DFT results

- amorphous InGaZnO_x (In/Ga/Zn molar ratio 2/1/1), O atom (bonded to 3 In; 3.60 Å from the defect) at an O vacancy holding two H (charge 0; as two H on metals; the missing O was bonded to 3 In; nearest metals In at 1.9 Å, In at 2.1 Å, In at 2.3 Å, In at 3.1 Å and Ga at 3.4 Å): LAK on r2SCAN geometries (remark: such values missed their lab check; a learned potential made the glass) quadrupole coupling C_Q of ¹⁷O 3.77 MHz
- heavily carbon-doped InAlP2 (P-4m2) with 12.5% aluminum-site substitution (1.4×10²¹ cm⁻³), ordered (non-random) alloy, ordered array of neutral dopants, undoped-host r2SCAN cell, site point group Cs, SOC off: LAK on r2SCAN geometries (remark: not checked against measurements; another form is close in energy, and other methods may prefer it; the valence band edge is ill-defined) calculated mean energy of the second-lowest minority-spin impurity band in the gap (above the valence band edge) 1.69 eV, calculated bottom of the second-lowest minority-spin impurity band in the gap (above the valence band edge) 1.54 eV, calculated top of the second-lowest minority-spin impurity band in the gap (above the valence band edge) 1.75 eV, filling of the second-lowest minority-spin impurity band in the gap 0.0 %, share on C of the second-lowest minority-spin impurity band in the gap 34 %, share on C's neighbors of the second-lowest minority-spin impurity band in the gap 20 %
- (V_O + 2H) near the interface of 4H-SiC(11-20) with overlying SiO2, a-SiO2 side of interface 1, d = 0.6 Å: hybrid DFT (HSE06) (remark: one site in one model) net spin moment (charge state -1) 1 μB, largest Hirshfeld spin of one atom, on Si (charge state -1) 0.44 μB
- (CH3)2NNH2* dissociation into N(CH3)2* and NH2* on Rh(111) with 3.0 preadsorbed PF3 per nm², periodic surface cell of 1.01 square nanometres: optB88-vdW//rev-vdW-DF2 (remark: the same calculation in rev-vdW-DF2 missed its lab check on clean surfaces' barriers; the layer rearranges into a higher form than its reference, and a lower one may exist; any barrier to entering the layer is left out) energy of the transition state relative to the gas-phase reactant -1.44 eV